Computed values

am-SiO2 with a surface OH concentration of 4.1 per nm², Ta atom (in Cl3Ta; bonded to 3 Cl, and to 2 O of the surface) of the adsorbed product of the step O-H* + O-TaCl4* → (O)2TaCl3* + HCl (earlier: TaCl5 binds at O-H and loses Cl as HCl), coverage 0.69 per nm²; HSE06 ΔSCF on r2SCAN+rVV10 geometries (remark: not checked against measurements; one small patch, and a learned potential made the glass; the surface is metastable, as it has a lower form; the product may have lower forms; less sure for a transition metal in a compound); ΔBE(Ta 4f7/2) vs. gas-phase TaCl5 (reference Ta bonded to 5 Cl): -0.54 eV
bare TiN(100) surface, reaction Hf(MeCp)2Me(OMe) → C14H19HfO* + H* (by C-H scission, with the H going to the surface's N; Hf(MeCp)2Me(OMe) = methoxo(methyl)bis(methylcyclopentadienyl)hafnium), 1.16 nm² cell; r2SCAN+rVV10; q_Bader of the reacting Ti atom at the transition state: 1.86 e; q_Bader of the reacting N atom at the transition state: -1.74 e; q_Bader of the reacting C atom at the transition state: -0.85 e; q_Bader of the reacting H atom at the transition state: 0.34 e
cuprite red copper oxide, substitutional In impurity at the Cu site; r2SCAN with HSE06 band edges (remark: spin-orbit coupling matters here, and is left out); transition level ε(+/0) measured from the VBM: 0.75 eV; transition level ε(+/0) measured down from the CBM: 1.28 eV
splitting of Al(CH3)Cl2* into AlCl2* and CH3* on the Al3Ta(110) surface with aluminum as the outermost layer; harmonic transition-state theory on RPBE//rev-vdW-DF2 (remark: the saddle has no imaginary mode on a rigid slab); base-10 logarithm of the forward reaction rate constant in s⁻¹ at 200 °C: 3.7; base-10 logarithm of the forward reaction rate constant in s⁻¹ at 300 °C: 5.2; base-10 logarithm of the forward reaction rate constant in s⁻¹ at 400 °C: 6.3; log10 kb (s⁻¹ per site, unit coverages) at 300 °C: 9.0; log10 of the reactive sticking coefficient at 300 °C: -2.3